formula, space group, functional, formation energy [eV/atom], lab value
CaCu3O12Rh4, #204, DFT (r2SCAN), -1.13, -
F24Mn7Ni5, #149, r²SCAN+U, -2.65, -
vanadium(II) oxide, #194, r²SCANh, -2.50, "VO (face-centred cubic, NaCl type, Fm-3m): formation enthalpy = -432 kJ/mol (298 K)"
CuS2Ti, #156, DFT (r2SCAN), -1.07, -